| formula | system | method | remark | coverage-induced change in adsorption energy from the clean surface (positive if weaker) [eV] |
|---|---|---|---|---|
| NH2 on acac-precovered Mo(321) (1.8 acac/nm²) | 1.67 nm² cell, acac: acetylacetonate | r²SCAN+rVV10//rev-vdW-DF2 | the same calculation in rev-vdW-DF2 missed its lab check on clean surfaces; the layer has a lower arrangement that the search missed; the clean surface's cell may differ in width | 0.05 |
| Ti(N(CH3)2)2Cl2 adsorbed on Al-terminated γ-TiAl(110) precovered with 7.3 Cl per nm² | 1.37 nm² cell | rev-vdW-DF2 | this method missed its lab check on clean surfaces; the surface itself rearranges; the layer rearranges into a lower form than its reference; the layer has a lower arrangement that the search missed; the search may have missed a lower arrangement of the layer; may include a further rebuilding of the surface; the layer is metastable; it binds differently on the clean surface | 1.44 |
| SiH3N(CH3)2 on Si-terminated C54 TiSi2(111) with preadsorbed CH3 (8.8 nm⁻²) | 1.36 nm² cell | r²SCAN+rVV10//rev-vdW-DF2 | the same calculation in rev-vdW-DF2 missed its lab check on clean surfaces; the surface itself rearranges; an adsorbed state may be short-lived; it may split as it lands; may include a further rebuilding of the surface; it binds differently on the clean surface | 0.75 |
| SiH3CH3 adsorbed on Si-terminated tetragonal MoSi2(112) precovered with 3.6 (Cp) per nm² | 1.65 nm² cell | r²SCAN+rVV10//rev-vdW-DF2 | the same calculation in rev-vdW-DF2 missed its lab check on clean surfaces; the search may have missed a lower arrangement of the layer; the clean surface's cell may differ in width | 0.00 |
| SiH3 adsorbed on O-precovered Ru(10-15) with 8.9 O atoms per nm² | 1.35 nm² cell | r²SCAN+rVV10//rev-vdW-DF2 | the same calculation in rev-vdW-DF2 missed its lab check on clean surfaces; the layer rearranges into a higher form than its reference, and a lower one may exist; an adsorbed state may be short-lived; the search may have missed a lower arrangement of the layer | 0.55 |
| IrF6 adsorbed on H-precovered Ir(211) with 5.5 H atoms per nm² | 1.09 nm² cell | RPBE//rev-vdW-DF2 | the same calculation in rev-vdW-DF2 missed its lab check on clean surfaces; an adsorbed state may be short-lived; it binds differently on the clean surface | 0.90 |
| SiH3SiH2 adsorbed on Si-terminated NbSi2(10-12) precovered with 7.8 CH3O per nm² | 1.53 nm² cell | optB88-vdW//rev-vdW-DF2 | the same calculation in rev-vdW-DF2 missed its lab check on clean surfaces; the surface itself rearranges; an adsorbed state may be short-lived; the clean surface was searched harder than the layer | 1.65 |
| IrCl3 adsorbed on Si-terminated IrSi(011) (b < a < c) precovered with 7.6 Cl nm⁻² | 1.57 nm² cell | rev-vdW-DF2 | this method missed its lab check on clean surfaces; the layer rearranges into a higher form than its reference, and a lower one may exist; an adsorbed state may be short-lived; a bond is so stretched that an adsorbate may be little more than its pieces; it may split as it lands | 2.07 |
| MoBr4 adsorbed on the CH3-precovered Si-terminated Mo3Si(110) surface (7.4 CH3/nm²) | 1.35 nm² cell | r²SCAN+rVV10//rev-vdW-DF2 | the same calculation in rev-vdW-DF2 missed its lab check on clean surfaces; it may split as it lands; the layer has a lower arrangement that the search missed; it binds differently on the clean surface | 2.80 |
| SiHI2 on CoSi2(111), Si-terminated, precovered with iPr-amd (1.3 nm⁻²) | 1.49 nm² cell, iPr-amd: N,N'-diisopropylacetamidinate | RPBE//rev-vdW-DF2 | the same calculation in rev-vdW-DF2 missed its lab check on clean surfaces; an adsorbed state may be short-lived; the clean surface's cell may differ in width | 1.06 |
| SiH3 adsorbed on Cl-precovered Rh(211) with 5.6 Cl atoms per nm² | 1.07 nm² cell | r²SCAN+rVV10//rev-vdW-DF2 | the same calculation in rev-vdW-DF2 missed its lab check on clean surfaces; an adsorbed state may be short-lived; a bond is so stretched that an adsorbate may be little more than its pieces; the slab's lower magnetic state isn't used | 0.27 |
| HI(ads) on (Al,Ni)-terminated NiAl(110) with I preadsorbed at 7.5 nm⁻² | 0.94 nm² cell | r²SCAN+rVV10//rev-vdW-DF2 | the same calculation in rev-vdW-DF2 missed its lab check on clean surfaces; an adsorbed state may be short-lived; it binds differently on the clean surface | 0.04 |
| AlH3(N(CH3)3) adsorbed on Al/Co-terminated CoAl(110) precovered with 14.3 Al per nm² | 0.91 nm² cell | rev-vdW-DF2 | this method missed its lab check on clean surfaces; it may split as it lands | 1.72 |
| SiH3Cl coadsorbed with a pre-existing acetylacetonate adlayer (2.6 acac per nm²) on a Co/Si-terminated CoSi(100) slab | 1.56 nm² cell, acac: acetylacetonate | RPBE//rev-vdW-DF2 | the same calculation in rev-vdW-DF2 missed its lab check on clean surfaces; it may split as it lands; the clean surface's cell may differ in width | 1.07 |
| TiBr adsorbed on Al-terminated Al3Ti(110) precovered with 5.7 Al(CH3) per nm² | 1.4 nm² cell | RPBE//rev-vdW-DF2 | the same calculation in rev-vdW-DF2 missed its lab check on clean surfaces; the layer rearranges into a lower form than its reference; the program warned about an electronic state; the search may have missed a lower arrangement of the layer | -0.14 |
| WOCl4 on Si-terminated tetragonal WSi2(112) with 6.4 preadsorbed Cl atoms per nm² | 1.24 nm² cell | optB88-vdW//rev-vdW-DF2 | the same calculation in rev-vdW-DF2 missed its lab check on clean surfaces; the surface itself rearranges; an adsorbed state may be short-lived; the layer has a lower arrangement that the search missed; may include a further rebuilding of the surface; the clean surface was searched harder than the layer; it binds differently on the clean surface | 1.71 |